{"formula": "orthorhombic ruthenium diselenide (RuSe2)", "sg": "Pnnm", "case": "(100) surface plane, thickness t = 4.9 Å", "xc": "DFT (PBEsol)", "remark": "doubtful: it includes the strain energy of another functional's geometry", "surface energy σ [J/m^2]": 1.84}
{"formula": "TlBiTe2", "sg": "R-3m", "case": "(10-10) surface, 7.9 Å film", "xc": "RPBE", "remark": "doubtful: it includes the strain energy of another functional's geometry", "surface energy σ [J/m^2]": 0.21}
{"formula": "silicon nitride (Si3N4)", "case": "(0001) slab, ~7 Å thick", "xc": "DFT-LDA", "valence band maximum below the vacuum level [eV]": 5.86}
{"formula": "rhombohedral ordered Mg0.2Zn0.8O", "sg": "R3m", "case": "Ga incorporated on the Zn sublattice (site 4 of 4), 25% Ga substitution", "xc": "DFT (PBE)", "cell parameter a [Å]": 3.305, "cell parameter along the c axis [Å]": 40.03, "mean dopant-site bond length (CN = 4) [Å]": 1.995, "atomic volume change ΔΩ/Ω0 [%]": 2.680}